{"compound": "Mo4Cr5", "space_group": "I4/mmm", "system": "(110) face, 18.9 Å thick layer", "method": "MS1", "WF [eV]": 4.66}
{"compound": "Pd2Au2Al", "space_group": "I4/mmm", "system": "(101) face, 8.6 Å thick layer", "method": "DFT-PBEsol", "WF [eV]": 4.64}
{"compound": "Mg8La", "system": "slab model of the (110) surface, ≈14-Å-thick layer, film plane {100} in the underlying cubic frame, outermost Mg exchanged for Ca", "method": "DFT (r2SCAN)", "WF [eV]": 3.16}
{"compound": "ZrIr", "space_group": "Cmcm", "system": "(001) face, 8.6 Å thick layer", "method": "HISS", "WF [eV]": 4.28}
{"compound": "LaRhAsO", "space_group": "P4/nmm", "system": "(100) face, 4.1 Å thick layer", "method": "AM05", "WF [eV]": 3.97}
{"compound": "Mg3La4Ge", "space_group": "P4/mmm", "system": "(110) surface, 5.6 Å film", "method": "DFT (r2SCAN)", "WF [eV]": 3.36}
{"compound": "WSnS3Se", "space_group": "Imm2", "system": "(110) face, 5.1 Å thick layer", "method": "mBEEF", "WF [eV]": 5.44}
{"compound": "La3NiCu3", "space_group": "C2/m", "system": "(001) face, 14.5 Å thick layer", "method": "DFT-PBEsol", "WF [eV]": 3.05}
{"compound": "MgSc2N", "space_group": "P63/mmc", "system": "(11-20) face, 4.8 Å thick layer", "method": "DFT-PBEsol", "WF [eV]": 3.17}
{"compound": "HfZr2N", "space_group": "Immm", "system": "(010) face, 10.9 Å thick layer", "method": "hybrid DFT (HSE06)", "WF [eV]": 3.38}
{"compound": "Cu2SiSe3", "space_group": "Imm2", "system": "(010) face, 11.5 Å thick layer", "method": "DFT (LDA)", "remark": "doubtful", "WF [eV]": 4.61}
{"compound": "LaAgCu", "space_group": "C2/m", "system": "(001) face, 11.5 Å thick layer", "method": "HSEsol", "WF [eV]": 3.71}
{"compound": "ScHfNi", "space_group": "Pnma", "system": "(001) surface, 15.3 Å film", "method": "DFT-PBEsol", "WF [eV]": 3.15}
{"compound": "RhGaSb", "space_group": "F-43m", "system": "(110) surface, 10.8 Å film", "method": "r²SCAN+rVV10", "WF [eV]": 4.75}
{"compound": "Co2Ag2Cu", "space_group": "C2/m", "system": "(001) surface, 5.5 Å film", "method": "hybrid DFT (HSE06)", "remark": "doubtful", "WF [eV]": 4.25}
{"compound": "LaCuIn2", "system": "slab model of the (001) surface, slab thickness of about 11 Å, indexed in the ordered cell, In atoms nearest the surface replaced with Cd", "method": "hybrid DFT (HSE06)", "WF [eV]": 3.84}